Computed values

Within HSE06+D3, LiO₂Br (space group P4₂/ncm, tetragonal) (under biaxial strain of -2.4% in the (001) plane) is found to have a volume per atom of 14 Å3/atom.